GaAs [F-43m], ordered alloy with Al on 1 of 4 Ga sites, neutral Ga3AlAs4 cell of symmetry P-43m, in tension along [111], other stresses relaxed by r²SCAN -> length of the most stretched Ga–As bond at 0% tensile strain 2.457 Å, length of the most stretched Ga–As bond at 1% tensile strain 2.471 Å, length of the most stretched Ga–As bond at 2.5% tensile strain 2.494 Å, length of the most stretched Ga–As bond at 5% tensile strain 2.540 Å, length of the most stretched Ga–As bond at 7.5% tensile strain 2.594 Å, length of the most stretched Ga–As bond at 10% tensile strain 2.659 Å